DFT results

reaction Ru(C6H6)(chd)* → Ru(cyclo[CH2CHCHCHCHCH])(C6H6)* + H* on Ru(10-15) precovered with 5.9 NH per nm², 1.69 nm² cell, chd: 1,3-cyclohexadiene by rev-vdW-DF2 (remark: this method missed its lab check on clean surfaces' barriers; the barrier may be far too high, as the path may not begin at the reactant's lowest pose; the layer rearranges into a higher form than its reference, and a lower one may exist; the search may have missed a lower arrangement of the layer; DFT didn't follow the whole path; the clean surface's value is doubtful) → transition-state energy relative to that on the clean surface, both referenced to the gas phase 2.51 eV